First-principles data

We ran r2SCAN on Ag3 Bi1 Se6 Y2 in C2/m, monoclinic and found that its mean Bader basin volume (Ag) is 20.0 Å³, its mean Bader basin volume (Y) is 15.3 Å³, its mean Bader basin volume (Bi) is 23.2 Å³ and its mean Bader basin volume (Se) is 29.9 Å³.